Cu2MnVCl6 [R-3] by GGA-PBE -> D_calc 3.60 g cm⁻³, atomization energy per atom 3.31 eV atom⁻¹
As2La2O3V2 [I4/mmm] by r2SCAN meta-GGA -> magnetic moment per atom 0.00 Bohr magnetons per atom
AlF6Li2Na [R3] by r2SCAN meta-GGA -> ion-clamped dielectric constant (r²SCAN) 1.91
B11Cr4 [R3m] by GGA-PBE -> magnetic moment per atom 0.00 Bohr magnetons per atom